First-principles data

- NbRu₃B (space group Pm3̄m): HSE06 B_0 302 GPa
- Cs₂Ag₂HfSeS₃ (space group P1): PBEsol B_0 26 GPa
- Sc2Mn3Ir (space group R-3m): SevenNet-l3i5 (machine-learned potential) B_0 128 GPa
- Mg3Sn3S4Se2 (space group P3m1): r²SCAN B_0 62 GPa
- SnHf₂SiO₈ (space group Immm): SevenNet-l3i5 (machine-learned potential) B_0 204 GPa
- CuAg₂O (space group C2/m): MACE-MPA-0 (machine-learned potential) B_0 94 GPa
- BaAu₂HfSe₃S (space group P1): PBEsol B_0 31 GPa
- orthorhombic PbCl₂: r²SCAN B_0 28 GPa [lab value: bulk modulus 28.94 GPa (orthorhombic, single crystal, 298 K, adiabatic, Hill average from single-crystal elastic constants, Brillouin scattering)]